MACE-MPA-0 (machine-learned potential) run on Nb4CoIr3 [I4/mmm] finished: bulk modulus = 231 GPa
DFT (PBEsol) run on NbVFe [Imma], -1.2% (010) biaxial strain finished: theoretical band gap = 0.0 eV
r2SCAN meta-GGA run on CdZn₃Te₄ [P4̄m2], +0.8% (001) biaxial strain finished: volume = 30 Å³ per atom
r2SCAN meta-GGA run on BeZn₂CdSeTe₃ [Pm] finished: lowest optical phonon at the zone centre (negative if imaginary) = 37.94 cm⁻¹, mean electronic relative permittivity = 7.271, long-wavelength refractive index (mean over directions) = 2.696
r2SCAN meta-GGA run on SrAuGa₃ [I4mm] finished: resistivity times mean free path, ρλ (along c) = 17.44 10⁻¹⁶ Ω m²
DFT-LDA run on CaIn₂PbI₆ [R3] finished: theoretical band gap = 2.2 eV
DFT (PBEsol) run on Hg3Cd5S8 [R3m] finished: bulk modulus = 61 GPa
r2SCAN meta-GGA run on LaYCu₂ [Amm2] finished: electron-phonon coupling constant λ = 0.615, electrons' mean free path at 300 K = 2.935 nm
DFT-LDA run on Sr2Mg2PdPtSi4 [C222] (remark: doubtful: it includes the strain energy of another functional's geometry) finished: energy of mixing from SrMgPdSi2 and SrMgPtSi2 in the I-4m2 structure = -0.711 meV/atom
HSE06 hybrid DFT run on CuSnGe₂O₆ [R3] (remark: doubtful: it includes the strain energy of another functional's geometry) finished: formation energy = -1.3 eV per atom
DFT (PBEsol) run on Pb₃SnSeTe₃ [P4/mmm] finished: lowest optical phonon at the zone centre (negative if imaginary) = -27.42 cm⁻¹
DFT-LDA run on AgAl₃As₂Se₂ [P4̄m2] (remark: without LO-TO splitting) finished: highest zone-center phonon = 399 cm⁻¹